Crystal, Symmetry, System, Theory, Remark, Formation enthalpy [eV per atom], measured
MoPt2Ag, P4/mmm, -, PET-MAD-S 1.6 (machine-learned potential), -, -0.2, -
ZrS2I2, C2/m, -, MACE-MPA-0+D3(BJ) (machine-learned potential), -, -1.2, -
LaYAgAl, P4mm, -, PBEsol, -, -0.4, -
PtAu5Ag4, P4/mmm, -, HSE06, doubtful: it includes the strain energy of another functional's geometry, 0.0, -
PtNb2S4Se2, C2/m, "2D slab, number of layers: 1", HSE06+D3(BJ), doubtful: it includes the strain energy of another functional's geometry, -0.8, -
Ta6RhSb, P-4m2, -, SevenNet-l3i5 (machine-learned potential), -, -0.2, -
Y3Cu3AlIn2, Amm2, -, PET-OMat-S (machine-learned potential), -, -0.4, -
geikielite (MgTiO3), R-3, -, r²SCAN+D3(BJ), -, -3.3, formation enthalpy -375.8 kcal/mol (geikielite)
In3BiSe, P2_1/m, -, LDA, doubtful: it includes the strain energy of another functional's geometry, -0.1, -
LaSc5Rh4, P4/mmm, -, r²SCAN+SOC, doubtful: it includes the strain energy of another functional's geometry, -0.8, -
SrLaCu2Ga12, I4/mmm, -, SevenNet-l3i5 (machine-learned potential), -, -0.3, -
Sn3TeSeS4, -, 2D slab, MACE-MPA-0 (machine-learned potential), -, -0.3, -
ZrV2Ge2, P4/mbm, -, PET-OMat-S (machine-learned potential), -, -0.4, -
YPt3P, I4mm, -, r²SCAN, -, -1.1, -
ordered Sn0.5Ge0.5O2, I4_1md, -, optB88-vdW, -, -1.7, -
ordered Hf0.5Zr0.5Ir2Zn, I-4m2, -, PBEsol, -, -0.6, -
Pd4Au2Cu5, C2/m, -, LDA, doubtful: it includes the strain energy of another functional's geometry, -0.1, -
ZrReS4, C2/m, -, BEEF-vdW, doubtful: it includes the strain energy of another functional's geometry, -0.9, -
AgSn, I4/m, -, r²SCAN, -, 0.1, -
MAX-phase Hf2AlC, -, -, r²SCAN+SOC, doubtful: it includes the strain energy of another functional's geometry, -0.8, -
HfTiBi, Pnma, -, r²SCAN+SOC, doubtful: it includes the strain energy of another functional's geometry, -0.2, -
KMo2O2Cl7, C2/c, -, WC, doubtful: it includes the strain energy of another functional's geometry, -1.5, -
Zr4CoNi3Bi4, P-43m, -, r²SCAN, -, -0.4, -
PtCu5Ni, P1, -, HSE06, doubtful: it includes the strain energy of another functional's geometry, 0.0, -
YRh2Sn, I4/mmm, -, PBEsol, -, -0.8, -
ordered Hf0.5Zr0.5IrW, Imm2, -, r²SCAN+D3(BJ), -, -0.5, -
ordered Cd0.5Zn0.5S0.75Se0.25, Fmm2, -, LDA, doubtful: it includes the strain energy of another functional's geometry, -0.7, -
Co2TiSnO6, R3, -, PBEsol, -, -1.6, -
Na3Li3ZnNi2O6, P31m, -, LDA, doubtful: it includes the strain energy of another functional's geometry, -1.6, -
SrCu3, R-3m, -, vdW-DF-cx, -, 0.0, -
Mg2HgSe3, Cc, -, LDA, doubtful: it includes the strain energy of another functional's geometry, -0.8, -
Sc2S3, Fddd, -, MS0, doubtful: it includes the strain energy of another functional's geometry, -2.1, formation enthalpy -2.4284 eV/atom (298 K)